Computed values

Q: What does HSE06 give for a sheet of WMoO6 (biaxial in-plane strain ε = +0.8%)?
A: The calculated energy gap is 2.9 eV.